Formula	Case	Method	Remark	Result
interstitial O in a stack of amorphous SiO2 between Pt(111) electrodes	1.0 Å from the electrode's outer plane at interface 2, 9.9×10¹³ per cm²	LAK	one site in one model; run without spin; not checked against measurements	formation energy at the electrode's Fermi level (against O2 molecules) -1.14 eV
H_O substitutional defect in the TiN(001)/m-HfO2(010)/TiN(001) heterostructure with 7.5 O/nm² in excess	interface 1, 2.0 Å from the electrode's outermost plane, site bonded to 1 Hf and 1 Ti, 9.4×10¹³ /cm²	r2SCAN	one site in one model; the defect moves or rebonds away from this site; includes a wider rearrangement of the stack; not checked against measurements	formation energy at the electrode's Fermi level (against H2 molecules and O2 molecules) 2.13 eV